TaNb3Cr4B8 (space group Cm); r2SCAN meta-GGA; ΔHf -0.5 eV/atom
Co2Fe2Mn3 (space group R-3m); MACE-MPA-0 (machine-learned potential); ΔHf 0.1 eV/atom